Computed values

crystal & symmetry & functional & result \\
\hline
CdPd(CN)$_6$ & Fm$\bar{3}$m & DFT-r2SCAN & cadmium electric field gradient (V$_{zz}$) 0.00 ×10²¹ V/m²; palladium electric field gradient (V$_{zz}$) 0.00 ×10²¹ V/m²; carbon electric field gradient (V$_{zz}$) -4.13 ×10²¹ V/m²; (V$_{xx}$ − V$_{yy}$)/V$_{zz}$ at the C site 0.00; nitrogen electric field gradient (V$_{zz}$) -6.17 ×10²¹ V/m²; (V$_{xx}$ − V$_{yy}$)/V$_{zz}$ at the N site 0.00 \\
Zr2Nb3W & R-3m & DFT-r2SCAN & shear modulus 39.4 GPa; elastic modulus (E) 109 GPa; ν 0.39; ρ 9.06 g cm⁻³; hydrostatic bulk modulus 160 GPa; A^U 0.13 \\
AgAu$_7$ & Fm$\bar{3}$m & DFT-r2SCAN & ΔE$_f$ -0.03 eV atom⁻¹ \\
Mn$_4$Pd$_5$Au & C2/m & DFT-r2SCAN & maximum ρλ over the transport axes 42.9 ×10⁻¹⁶ Ω m² \\
CaBi$_2$O$_4$ & C2/m & r2SCAN+rVV10 shifted to the HSE06 gap & refractive index at 589 nm normal to the bc plane 2.16; refractive index n$_c$ at 589 nm 2.29; refractive index along the b axis at 589 nm 2.30 \\
TiCrRuAl & F$\bar{4}$3m & r2SCAN + spin-orbit coupling & spin magnetization 0.62 T \\
Fe$_2$Rh & Cmcm & DFT-r2SCAN & magnetic moment per atom 2.35 μB per atom \\
TiMo$_2$NiP$_4$ & P$\bar{3}$m1 & DFT-r2SCAN & density of states at the Fermi energy 0.40 per eV per atom \\
mercurous tungstate & C2/c & r2SCAN shifted to the HSE06 gap & direct absorption onset at α = 1 μm⁻¹ 2.97 eV; calculated energy difference ΔE (absorption onset minus band gap) 0.17 eV; direct absorption onset at α = 10 μm⁻¹ 3.43 eV; direct absorption coefficient at 589 nm 0.00 per μm; ideal solar cell efficiency for a 0.5 μm thick absorber with direct absorption only 4.6 % \\
Sr3TcO6 & P21/c & DFT-HSE06 & calculated E$_g$ 0.98 eV \\
Ag$_3$Al$_7$ & P$\bar{1}$ & DFT-r2SCAN & reflectivity at 450 nm 78 %; reflectivity at 550 nm 80 %; reflectivity at 633 nm 80 %; reflectivity at 650 nm 80 % \\
CaCo$_4$Si$_6$ & I$\bar{4}$2m & DFT-r2SCAN & maximum ρλ over the transport axes 54.6 ×10⁻¹⁶ Ω m² \\